First-principles data

Within HSE06, triclinic C12H12BN8Tl [P-1] is found to have a computed direct gap Eg^dir of 5.26 eV, a computed band gap with SOC of 5.04 eV and a computed direct band gap with SOC of 5.10 eV. Within r²SCAN, hexagonal Sn3PdIrRhLa3 [P-6] is found to have a ħω_p (intraband, unscreened) of 2.77 eV, a lowest unscreened intraband plasma energy over electric-field directions of 2.57 eV, a lowest volume plasmon energy Ep of 13.40 eV, a solar absorptance of an opaque sample of 50 %, a VLT (10 nm film) of 24 % and a spectral extent of optical hyperbolicity of 0.00 eV. monoclinic Mo4FeMg3Sr8O24 [C2/m] was studied in r2SCAN+U shifted to the HSE06 gap, where its index of refraction for 589 nm light polarized perpendicular to the bc-plane equals 2.13, its refractive index n along [010] at λ = 589 nm equals 2.14 and its refractive index along the c axis at 589 nm equals 2.38. orthorhombic Bi4Ti3Ba [Fmmm] was studied in r2SCAN+rVV10, where its spectral extent of optical hyperbolicity equals 0.06 eV and its absorptive part ε2 of the interband dielectric function averaged from 800 to 2500 nm equals 23. triclinic C11H9F3N2O3 [P-1] was studied in r2SCAN+rVV10, where its average electron effective mass equals 9.70 m0. Within r2SCAN shifted to the HSE06 gap, KAsTeO6 [P312] is found to have a no(589 nm) of 1.78 and a refractive index along the c axis at 589 nm of 1.70. Within r²SCAN, IrZn3 [Pmmn] is found to have a D(EF) of 0.33 per eV per atom. monoclinic Ni3Mg9La [C2/m] was studied in r²SCAN, where its volume equals 19.4 Å3/atom.